First-principles data

Within rev-vdW-DF2, Pb8SSe4Te3 [Pm] is found to have an electron effective mass of 0.13 electron masses.

Within PBE, SrBiCuSe3 [Cmcm] (at the lattice parameters of SrBiCuS3) (remark: doubtful) is found to have an electron effective mass of 0.27 electron masses.

Within PBEsol, Ga4AlP5 [R3m] is found to have an electron effective mass of 0.38 electron masses.

Within PBE, ilmenite-type KSbO3 (+6.75% shear deformation between [0001] and [11-20]) is found to have an electron effective mass of 0.45 electron masses.

Within PBEsol, LiCoOSe [R3m] (under 6 GPa) is found to have an electron effective mass of 1.82 electron masses.

Within LDA, InSc3Al2N6 [Cm] (at the lattice parameters of InGa3Al2N6) is found to have an electron effective mass of 0.43 electron masses.

Sc2In2YN5 [R3m] was studied in PBEsol, where its electron effective mass equals 0.35 electron masses.

Sn4S7Se [Cm] (+1.5% equibiaxial strain in (100)) was studied in PBE+D3(BJ) (remark: doubtful), where its electron effective mass equals 0.37 electron masses.